Computed values

Ru in P63/mmc, exchange of a solute Sb atom with a neighboring Ru vacancy, d = 2.7 Å, Δ(x, y, z) = (1, 1, 0) in fractional coordinates | r2SCAN meta-GGA (remark: not checked against measurements) | energy barrier Eb: 0.93 eV